Computed values

crystal  symmetry  case  theory  volume [Å³/atom]
Ga1 Mn1 Ni2  Fm-3m, no. 225  -  SevenNet-0 (machine-learned potential)  12.2
Ta1 W6  C2/m, no. 12  (001) in-plane biaxial strain of -2.4%  GFN1-xTB (tight binding)  16.2